Calculated properties

underdense amorphous InGaZnO4 of density 4.75 g/cm³, In atom (bonded to 4 O; to 5 O without the defect; 2.27 Å from the defect) at an O vacancy (charge 0; the missing O was bonded to 3 In; nearest metals In at 1.8 Å, In at 1.9 Å, In at 2.3 Å, Ga at 3.2 Å and Zn at 3.6 Å) by r2SCAN meta-GGA (remark: not checked against measurements; a learned potential made the glass; with the core hole its sign may differ) -> In 1s XPS binding energy shift (initial-state approximation) referenced to the mean of all In sites in the defect-free film 0.73 eV, In 1s binding energy shift in the initial-state approximation, relative to the same atom without the defect 0.48 eV